* hafnium titanium iridium silicide (HfTiIr2Si4) (Pm, no. 6): r2SCAN a 4.680 angstrom, b-axis length 3.879 angstrom, c-axis lattice parameter 6.484 angstrom, density 10.20 g/cc, mean nearest-neighbour (NN) spacing 2.415 angstrom, β (conventional cell) 90.78 °